First-principles data

## hexagonal Be2Hf (P6/mmm, no. 191), (11-20) surface, 9.4 Å slab
r2SCAN results
electron work function: 4.31 eV

## monoclinic Ag2CdSiSSe3 (Cm, no. 8)
r2SCAN results
remark: doubtful
reciprocal of the direction-averaged inverse hole effective mass: 0.746 m0

## hexagonal Na3Sr3Sb2Bi (P-62m, no. 189), (10-10) surface, 7.1 Å slab
PBEsol results
ionization potential: 3.04 eV

## tetragonal MnFe2Ni (P4mm, no. 99), (110) surface, 6.9 Å slab
r2SCAN results
remark: doubtful: it includes the strain energy of another functional's geometry
specific surface energy: 1.53 J/m²

## trigonal Cs2PbF6 (P-3m1, no. 164), (10-10) surface, 11.1 Å slab
LDA results
calculated VBM–CBM gap: 3.82 eV

## orthorhombic ordered AgTe0.5S0.5 (Cmc2_1, no. 36), (100) surface, 8.9 Å slab
PBEsol results
ionization potential: 4.89 eV

## orthorhombic Fe2Co3Pt3 (Pmmm, no. 47), substitutional Al on the Fe site (Al_Fe), sublattice concentration 1/8
vdW-DF2 results
remark: doubtful: it includes the strain energy of another functional's geometry
substitutional energy: -1.38 eV

## K5H4F (Immm), (100) surface, 5.9 Å film
r²SCAN+rVV10 results
specific surface energy: 0.43 J/m²

## rhombohedral CoCu (R-3m, no. 166), (11-20) surface, 7.4 Å slab
PBEsol results
specific surface energy: 2.42 J/m²

## tetragonal Cs2Rb2OAt2 (I4/mmm, no. 139), (100) surface, 5.7 Å slab
r²SCAN+D4 results
electron affinity: 1.34 eV

## monoclinic SbS2 (C2/m, no. 12)
HSE06+D3 results
mean atomic volume: 23.2 Å3/atom

## rhombohedral BaPdInGa (R3m, no. 160), (11-20) surface, 6.7 Å slab
rMS-RPBEl results
remark: doubtful
near-Fermi-level density of states (DOS, window half-width ≈ 0.2 eV): 0.710 states/eV per atom